DFT results

r2SCAN predicts that Au$_{4}$In$_{5}$Sn$_{3}$ (I$\bar{4}$2m, No. 121) has a density of electronic states g(E) within roughly 0.4 eV on either side of the Fermi level of 0.332 states/eV per atom. SOGGA predicts that FePtNi$_{2}$ (I4/mmm, No. 139) has a density of electronic states g(E) within roughly 0.4 eV on either side of the Fermi level of 1.015 states/eV per atom, a spin polarization around the Fermi energy of -50.02 % and a highest spin moment of any atom of 2.961 Bohr magnetons.